{"formula": "Rb₂Cd₅Sn₃", "sg": "I4/mmm", "xc": "r2SCAN meta-GGA", "heat of formation [eV/atom]": -0.10}
{"formula": "VFeSb", "sg": "P6₃/mmc", "xc": "DFT (PBEsol)", "heat of formation [eV/atom]": 0.03}
{"formula": "K₂La₂Ti₃O₁₀", "sg": "I4/mmm", "xc": "DFT (PBE)", "heat of formation [eV/atom]": -3.02}
{"formula": "YWO₄Cl", "sg": "C2/m", "xc": "r2SCAN meta-GGA", "heat of formation [eV/atom]": -2.84}
{"formula": "MgTa2B6", "sg": "P6/mmm", "xc": "DFT (PBE)", "heat of formation [eV/atom]": -0.54}
{"formula": "RaHfF₆", "sg": "R3̄", "xc": "PBE0", "heat of formation [eV/atom]": -4.01}
{"formula": "TaTeSe", "sg": "C2/m", "xc": "r²SCAN+D4", "heat of formation [eV/atom]": -0.66}
{"formula": "GaPO₄", "sg": "C222₁", "experiment": "GaPO4 (trigonal, P3121): formation enthalpy -1413 kJ/mol", "xc": "r²SCAN0", "heat of formation [eV/atom]": -2.39}
{"formula": "LiLuTi₂O₆", "sg": "R3", "xc": "r2SCAN meta-GGA", "heat of formation [eV/atom]": -3.30}
{"formula": "CsHg2I5", "sg": "P321", "xc": "r²SCAN+rVV10", "heat of formation [eV/atom]": -0.70}
{"formula": "YBeAl", "sg": "P6₃/mmc", "xc": "r2SCAN meta-GGA", "heat of formation [eV/atom]": -0.29}
{"formula": "SrCaBiH", "sg": "P4/nmm", "xc": "r2SCAN meta-GGA", "heat of formation [eV/atom]": -0.97}